[LDA] Sb2SSeTe, Ge substituting for Sb (site 4 of 6) in a sheet, 1 in 18 (remark: doubtful: the cells may differ in a second way, such as a distortion that only some of them made, so their differences needn't come from the stated change): workfunction = 5.55 eV
[HSE06] PdCuAsO(100) surface (space group P4/nmm), 7.8 Å thin film: workfunction = 5.07 eV